1. CH3OH adsorbed on Ru(10-15) precovered with 1.2 chd per nm², 1.69 nm² cell, chd: 1,3-cyclohexadiene: rev-vdW-DF2 (remark: this method missed its lab check on clean surfaces) E$_{ads}$ (negative if bound) -0.81 eV
2. IrF$_{6}$(ads) on CO-precovered Ir(211) with a CO areal density of 7.3 × 10^14 cm⁻², 1.09 nm² cell: rev-vdW-DF2 (remark: this method missed its lab check on clean surfaces; the layer has a lower arrangement that the search missed) E$_{ads}$ (negative if bound) -2.54 eV